Calculated properties

r²SCAN on HSE06 geometries gives an interstitial fluorine atom adjacent to an iron-for-gallium substitution in wurtzite gallium nitride (charge -1, spin 5/2, about Cs symmetry, nucleus: Ga with 4 N at 1.94 to 1.96 Å, 3.2 Å from the atom with the most spin, mean of 3 alike) a ⁶⁹Ga quadrupole coupling constant of -2.86 MHz and an atomic spin population (Voronoi partitioning) of 0.010 electrons.